## Sn-doped monoclinic Hf₀.₅Zr₀.₅O₂ (P21/c) with 6.25% of cation sites substituted, clamped to the polar phase's (001) plane at +2% biaxial strain, in its own lowest orientation, one quasi-random Hf15Zr15Sn2O64 cell
r2SCAN+rVV10 results
mean Bader charge of Sn: 2.60 e